HSE06 gives Ag4Zn2TiGeSe8 (space group C2, No. 5) an alloy formation enthalpy from the I-4 parent compounds Ag2ZnGeSe4 and Ag2ZnTiSe4 of -0.679 meV atom⁻¹.